HSE06+D3(BJ) run on magnesium aluminum tin oxide (MgAl2SnO6) (No. 164) finished: calculated energy band gap = 1.51 eV
PET-OMat-S (machine-learned potential) run on PbZn3SeTe3 (No. 38) (remark: without LO-TO splitting) finished: highest optical phonon frequency at Γ = 202 cm^-1